bare GaAs(110) following oxygen adsorption, 2.2 × 10¹⁴ cm⁻² O added, lateral cell area of 1.35 nm² | rev-vdW-DF2//r2SCAN+rVV10 (remark: a rebuilt layer, which a real surface needn't reach; r2SCAN+rVV10 missed its lab check on level shifts) | change in vacuum level on surface modification, aligned to the potential in the slab interior -0.12 eV
clean Ir(111), C atom (in C7H9; bonded to H and 2 C, and to Ir of the surface; C-C 1.44 to 1.48 Å, C-surface Ir 2.19 Å; one of 3 alike) of the adsorbed product of the step Ru(EtCp)2 → Ru(EtCp)* + EtCp*, surface concentration Γ = 0.98 nm⁻² | RPBE ΔSCF on r2SCAN+rVV10 geometries (remark: not checked against measurements; the product may have lower forms) | core-level C 1s binding-energy shift (relative to C bonded to H, 2 C and Ru in gaseous Ru(EtCp)2, the lower in binding energy of 2 such, after adding the adsorbate-free surface's work function) -0.11 eV
Ag in Fm-3m, dissolved Sb | r2SCAN meta-GGA (remark: this method missed its lab check on differences between solutes) | equilibrium activation energy for diffusion by the vacancy mechanism, relative to its most stable site 1.28 eV
bare rutile SnO2(110), ordered monolayer of the alcohol C12H26O (R-OH → RO* + H*, R = dodecyl, H* on a surface anion), 3.11 × 10¹⁴ molecules/cm², 2 per cell | rev-vdW-DF2 (remark: this kind of calculation missed its lab check; sensitive to the slab's thickness) | monolayer height, measured from the uncoated surface's highest atom to the molecules' highest atom with H omitted 8.9 angstrom
bare W(110), surface W atom (bonded to 10 W, and to Cl and Al of the adsorbate; 0.1 Å above the adsorbate-free surface's top heavy atom) beside intact adsorbed AlMe2Cl, coverage 0.88 per nm² | r2SCAN ΔSCF on r2SCAN+rVV10 geometries (remark: its lab check passed, but had no case like this; at best metastable, as a reacted form is lower) | W 4f7/2 core-level binding energy relative to EF (calibrated against one experimental peak) 31.33 eV | W 4f7/2 binding energy shift relative to the substrate peak -0.06 eV | initial-state component of the W 4f7/2 binding energy shift with respect to the substrate line 0.10 eV | ΔBE_final(W 4f7/2) vs. substrate peak -0.16 eV
bare monoclinic HfO2(-111), reaction GaMe3 → GaMe2* + Me* (dissociative adsorption), periodic cell with a 1.31 nm² cross section | rev-vdW-DF2//r2SCAN+rVV10 (remark: r2SCAN+rVV10 missed its lab check on barriers; the saddle may be that of another motion) | energy barrier relative to the adsorbed reactants 0.37 eV | TS energy relative to isolated reactants -0.90 eV | reverse barrier height 0.07 eV
c-BN, C_B-V_B complex, charge +1, spin 3/2, about Cs symmetry, nucleus: B with 4 N at 1.53 to 1.57 Å, 3.08 Å from the atom with the most spin, mean of 2 alike | r2SCAN on HSE06 geometries | local spin population from Voronoi analysis -0.008 electrons
α-Al2O3 in R-3c, C_Al-Zr_Al complex, charge -1, spin 1/2, about C1 symmetry, nucleus: Al with 6 O at 1.81 to 2.04 Å, 3.13 Å from the atom with the most spin | HSE06 hybrid DFT (remark: this charge is never the stable one; the isotropic part lacks core polarization) | principal ²⁷Al hyperfine coupling of smallest magnitude 15.9 MHz | ²⁷Al principal hyperfine constant Aii (middle in magnitude) 16.0 MHz | aluminum-27 A-tensor principal value with the largest magnitude 21.2 MHz
amorphous In-Ga-Zn oxide (In:Ga:Zn = 3:2:1), Ga atom (bonded to 5 O; 2.43 Å from the defect) at interstitial H (charge -1; as a hydroxyl; nearest metals Ga at 2.4 Å, In at 2.7 Å, Ga at 2.8 Å, Ga at 3.0 Å and Ga at 3.0 Å) | LAK on r2SCAN geometries (remark: such values missed their lab check; a learned potential made the glass; metals trap two of the electrons, and in HSE06 such forms are almost never as stable as charge +1) | ⁷¹Ga quadrupole coupling constant (C_Q) -14.7 MHz
ordered Hf0.5Zr0.5O2 in Pc, Al_Zr-Ta_Hf complex, polar orthorhombic phase, Hf and Zr in alternate (001) planes, charge +1, spin 1/2, about C1 symmetry, nucleus: Zr with 7 O at 2.04 to 2.30 Å, 3.67 Å from the atom with the most spin | DD-PBE0 on HSE06 geometries (remark: hardly checked against measurements for such a metal; a lower, rearranged state exists; the isotropic part lacks core polarization) | ⁹¹Zr anisotropic hyperfine coupling constant b (A∥ = a + 2b) 0.16 MHz
solid Zn2(C9H18NO)2(Et)2 (C9H18NO has SMILES CC1(C)CCCC(C)(C)N1[O-]), P-1 molecular solid, Z(prim) = 1, ordered approximant of a disordered structure | rev-vdW-DF2 (remark: this method missed its lab check on differences between like compounds; melting and decomposition are ignored; this method overstates metal-organics' vapor pressures, on average over tenfold; this functional's sublimation energies depend on the pseudopotentials) | log₁₀[p_vap(25 °C)/Pa] -5.1 | log₁₀[p_vap(125 °C)/Pa] 0.4 | log₁₀[p_vap(175 °C)/Pa] 2.2 | log₁₀[p_vap(225 °C)/Pa] 3.7 | temperature giving 1 Torr saturation vapor pressure over the solid 446 K
amorphous mixed oxide of indium, gallium and zinc in the atomic proportions 1:4:1, Ga atom (bonded to 4 O; 3.45 Å from the defect) at interstitial H (charge -1; as a hydroxyl; nearest metals Ga at 2.4 Å, Ga at 2.5 Å, In at 2.5 Å, Ga at 3.3 Å and Ga at 3.5 Å) | r2SCAN meta-GGA (remark: such values missed their lab check; a learned potential made the glass; the structure isn't a minimum in HSE06; metals trap two of the electrons, and in HSE06 such forms are almost never as stable as charge +1; includes a lasting rearrangement of the glass) | ⁷¹Ga quadrupole coupling constant (C_Q) 7.0 MHz | ηQ 0.77
amorphous mixed oxide of indium, gallium and zinc in the atomic proportions 1:2:1, O atom (neighbours Ga at 1.85 Å (which has 4 O), In at 2.01 Å (5 O), In at 2.09 Å (5 O)), melt-quench model no. 5, without defects | r2SCAN ΔSCF (remark: not checked against measurements; a learned potential made the glass) | O 1s chemical shift in binding energy, referenced to the average of all O sites in the defect-free film -0.62 eV
clean Mo(110), band of the umbrella of CH3 bonded to C (mixed with the antisymmetric deformation of CH3 bonded to C; the lower in wavenumber of 2 such; 2 modes per cell) at the reacting site after the step ZnEt2 → ZnEt* + Et*, lateral cell size 1.1 nm² | rev-vdW-DF2 (remark: not checked against measurements; the product may have lower forms) | IIR per cell (E ⊥ surface) 5.2 km/mol
a-GaZnO (Ga:Zn = 1:5), O atom (bonded to 1 Ga and 3 Zn; 2.59 Å from the defect) at an O vacancy holding one H (charge -1; as H on metal; the missing O was bonded to 4 Zn; nearest metals Zn at 1.6 Å, Zn at 1.7 Å, Zn at 1.7 Å, Zn at 2.2 Å and Zn at 3.5 Å) | HSE06 on r2SCAN geometries (remark: such values missed their lab check; a learned potential made the glass; metals trap two of the electrons, and in HSE06 such forms are almost never as stable as charge +1) | ¹⁷O QCC (C_Q) -3.22 MHz
alpha-quartz SiO2 in P3221, Ag_Si center, net magnetization 2 μB (q = +1), 1 μB (q = 0) | DD-r2SCAN (remark: the same atoms are lower as another defect; a real capture probably passes through an excited state; the carrier changes its orbital on the way; from an extrapolated curve; such barriers missed their lab check, and real ones can be far lower) | hole capture barrier Eb (classical, CCD, initial charge state q = 0) 1.21 eV
a-InZnO (In:Zn = 1:5), Zn atom (bonded to 4 O; 2.22 Å from the defect) at an O vacancy (charge +2; the missing O was bonded to 2 In and 2 Zn; nearest metals In at 2.2 Å, Zn at 2.2 Å, In at 2.4 Å, Zn at 2.5 Å and Zn at 3.2 Å) | r2SCAN meta-GGA (remark: such values missed their lab check; a learned potential made the glass; the structure isn't a minimum in HSE06) | ⁶⁷Zn C_Q 32.3 MHz | ηQ 0.09
clean m-ZrO2(-111), F atom (bonded to S; one of 5 alike) of intact adsorbed SF6, surface concentration Γ = 0.75 nm⁻² | HSE06 ΔSCF on r2SCAN+rVV10 geometries (remark: not checked against measurements; less sure, as electrons probably drifted into a level that the hole pulls down) | ΔBE(F 1s) vs. F bonded to S in SF6(g) -0.34 eV
O vacancy with 2 N in place of 2 O beside it near the interface of amorphous HfO2 on amorphous SiO2, 1.2 Å into the a-HfO2 from interface 1 | HISS (remark: one site in one model; a nearby site is lower; a lower state of another sort isn't counted; a lower structure may be missing; not checked against measurements) | passivation reaction energy, atom exchange with N2 and O2 molecules, negative for an exothermic reaction, with the Fermi level at mid-gap of amorphous HfO2 7.77 eV
the transition state of the gas-phase reaction CoCp(CO) + Si(OOH)(OSiH3)3 → CoH(OOSi(OSiH3)3)Cp(CO), triplet path; second reactant: a molecular model of a hydroperoxide; surface modeled: silica | ωB97X-D3(BJ) | imaginary frequency ν‡ (absolute value) 734 cm^-1 | d(Co–O) of the additional bond between the reactants 2.36 angstrom | Mayer bond index of the additional Co–O bond joining the two reactants 0.16 | Hirshfeld charge of the first reactant fragment 0.25 e | integrated spin density on the atoms of reactant 1 1.98
Hf-doped ZnO (P63mc, 6.25% of Zn sites substituted, 2.6×10²¹ cm⁻³), periodically repeated neutral impurity with 3m point symmetry, at the pure host's r2SCAN lattice constants, SOC not included | HSE06 on r2SCAN geometries (remark: not checked against measurements; another form is close in energy, and other methods may prefer it; the Fermi level is uncertain) | Fermi level relative to the conduction band minimum 2.415 eV
CHNH2* → CHNH* + H* on θ-CuAl2(101) (Al/Cu-terminated) | rev-vdW-DF2 (remark: not checked against measurements) | ΔE_rxn (species adsorbed separately) -0.18 eV
hydrogen-terminated silicon (110) with one Si-H bond per top-layer atom, etch step (*Si)(*SiH)2Si• + CF3I(g) → (*Si)(*SiH)2SiI + CF3(g) (the dangling bond taking I from CF3I), periodic slab with a lateral area of 1.25 nm² | HSE06-D3(BJ)//r2SCAN+rVV10 with a ωB97M-V cluster correction (remark: not checked against measurements) | ΔE_ads prior to reaction (< 0 when bound) -0.30 eV | energy of the separated products relative to the separated reactants -0.66 eV | E(adsorbed products) − E(separated reactants) -0.77 eV | desorption energy E_des of the volatile product 0.11 eV
Ru2Al3 in I4/mmm, La_Al center, most favorable crystallographically distinct site, rich conditions limited only by the pure elements or spontaneous vacancies, no other intermetallics or compounds included | RPBE on r2SCAN geometries (remark: not checked against measurements) | solution energy of La under Ru-rich conditions, relative to bulk La 1.96 eV | solution energy of La under Al-rich conditions, relative to bulk La 3.09 eV